First-principles data

Crystal & Space group & Theory & Volumetric mass density [g/cm³] & Energy above the lowest-energy combination of other phases [meV atom⁻¹] & Cohesive energy [eV per atom] & experiment \\
\hline
lead chlorofluoride & P$\bar{6}$m2 & r2SCAN & 6.74 & 98 & 3.60 & PbClF (matlockite, P4/nmm): density = 7.05 g/cm³ \\